Calculated properties

crystal, space group, system, method, remark, result
reaction Ru(acac)3(g) + 33/17 BH3(g) → Ru(s) + 33/17 BH2OC(CH3)(CHC(CH3)(O))(g) + 15/17 CH3CHO(g) + 1.456 C2H4(g) + 0.6176 CO2(g), -, acac: acetylacetonate, rev-vdW-DF2, "this method missed its lab check, putting depositions too far uphill", "ΔE_rxn (electronic) -3.26 eV; thermodynamic driving force as ΔG of reaction at 200 °C, each gas at 1 bar -4.78 eV; thermodynamic driving force as ΔG of reaction at 300 °C, each gas at 1 bar -5.10 eV; thermodynamic driving force as ΔG of reaction at 400 °C, each gas at 1 bar -5.42 eV"
SiCl₂F_ads → SiCl₂_ads + F_ads on silicon-terminated NbSi₂(10-12), -, -, RPBE//rev-vdW-DF2, the saddle has no imaginary mode on a rigid slab, energy barrier for the surface reaction from the adsorbed initial state 0.15 eV
W, Im-3m, "(001) top surface, current along [100], single crystal with fully diffuse surfaces", r2SCAN + a Boltzmann size-effect model, not checked against measurements, resistivity of a 5 nm wide square wire at 295 K 24.6 μΩ·cm; resistivity of a 10 nm wide square wire at 295 K 15.2 μΩ·cm; resistivity of a 20 nm wide square wire at 295 K 10.1 μΩ·cm
dissociative electron attachment to gas-phase AsO₂F yielding AsOF⁻ + O, -, -, CCSD(T)//ωB97X-D3(BJ), not checked against measurements, thermochemical onset at 0 K 1.51 eV
chlorine-passivated silicon (001) 2×1 surface at −1.5% strain parallel to the surface, -, "reaction Sn (second layer) + Si (top layer) → Sn (top layer) + Si (second layer) (direct exchange between the top two layers; the two bonded atoms swap places directly, with no adatom or vacancy to help), 2.29 nm² slab cell", transition-state theory on rev-vdW-DF2//r2SCAN+rVV10, not checked against measurements, log10[k(400 °C)/s⁻¹] -3.6; log10[k(600 °C)/s⁻¹] 0.5; log10[k(800 °C)/s⁻¹] 3.1; log10[k(1000 °C)/s⁻¹] 4.9
amorphous InGaZnO4 (cooled at 270 K/ps), -, "In atom (neighbours O at 2.10, 2.15, 2.21, 2.26 and 2.29 Å; H at 1.85 Å; nearest metal In at 3.07 Å; 1.85 Å from the defect) at interstitial H (charge -1; as H on metal; nearest metals In at 1.8 Å, In at 1.9 Å, In at 2.6 Å, Zn at 3.2 Å and In at 3.6 Å)", r²SCAN, "not checked against measurements; a learned potential made the glass; usually not the lowest form at this charge; without the cell's charged background, about 0.2 eV higher per unit of positive charge; with the core hole its sign may differ", "initial-state ΔBE(In 1s) vs. the In mean in the defect-free film 0.33 eV; In 1s binding energy shift in the initial-state approximation, relative to the same atom without the defect -0.15 eV"
Cu2O(100) with 5.6 bridging OH per nm² (a model of copper's native oxide), -, "reaction [C4H9S]* + Ru(tmm)(CO)3 → [C4H9S]Ru(tmm)(CO)2* + CO (Ru(tmm)(CO)3 = tricarbonyl(trimethylenemethane)ruthenium) at a full inhibitor layer of butanethiol (bound by BuSH + OH* → C4H9S* + H2O; 5.6 per nm²), less one molecule per cell,, 1.43 nm² cell", optB88-vdW//r2SCAN+rVV10, "not checked against measurements; from a constrained structure, not a true saddle", TS energy relative to separated reactants 3.68 eV; E_a from the adsorbed state 4.42 eV
wurtzite Al0.75Sc0.25N with Y on 16.7% of the cation sites, -, "(0001) film at -3% biaxial strain, one quasi-random Al28Sc12Y8N48 cell, uniform polarization reversal through the layered hexagonal structure", LDA, -, "½ΔP on switching, c-axis component 118.8 μC/cm2"
CH₃CHCHN(CH₂)CH₂/NiSi₂(111) (Si-terminated), -, -, optB88-vdW//rev-vdW-DF2, the same calculation in rev-vdW-DF2 missed its lab check, "energy of formation from CH₄(g), NH₃(g) and H₂(g) 3.96 eV"
Mg/Ta co-doped tetragonal HfO₂ (P42/nmc) with 6.25% Mg and 12.5% Ta on the cation sites, -, "zero pressure, one Hf₂₆Ta₄Mg₂O₆₄ SQS", LDA, "not checked against measurements; the tetragonal cell is distorted, and is tetragonal only on average", shortest edge length of the pseudo-cubic unit cell 4.987 Å; length of the middle pseudocubic axis 5.005 Å; maximum pseudocubic lattice parameter 5.102 Å
α-quartz SiO2, P3221, Re on Si's site, HSE06, "spin-orbit coupling matters here, and is left out; less sure for a partly filled d or f shell; the host's gap may be too narrow", E(-1/-2) - E_VBM 6.55 eV; E_CBM - E(-1/-2) 1.28 eV
zincblende gallium monophosphide, -, "oxygen incorporated on the phosphorus sublattice, defect charge +1, carrier-phonon scattering not included", HSE06 (partly with r2SCAN force constants) + T-matrix and Boltzmann transport, the same calculation in r2SCAN missed its lab check on dopants that give free carriers; the defect's scattering is probably a little low, critical defect concentration for a 10% drop in κ_L at room temperature 9.5e+17 per cm³; critical defect concentration for a 50% drop in κ_L at room temperature 2.7e+19 per cm³